| Formula | Symmetry | Functional | Result |
|---|---|---|---|
| ZrCr2O8 | No. 31 | r²SCAN | shortest Cr–O bond length 1.56 angstrom; shortest Zr–O bond length 2.06 angstrom |
| UBa2CsS5 | No. 71 | r2SCAN+rVV10 | shortest U–S bond length 2.58 angstrom; shortest Ba–S bond length 3.09 angstrom; shortest Cs–S bond length 3.84 angstrom |